formula; system; functional; remark; result
clean amorphous HfO2 surface; ligand transfer O* + NbCl5 → O-NbCl4* + Cl*, which hands Cl to a top Hf atom (originally bonded to 5 O), 1.19 nm² surface cell; r2SCAN+rVV10; one patch of a glass that a learned potential made; "length of the newly formed Cl-Hf bond in the product 2.39 angstrom; length of the newly formed Nb-O bond in the product 1.80 angstrom"
HfF4(100); ligand transfer F* + BCl3 → Cl* + BFCl2, which hands Cl to a top Hf atom (originally bonded to 6 F), 1.52 nm² cell; r2SCAN+rVV10; -; length of the newly formed Cl-Hf bond in the product 2.30 angstrom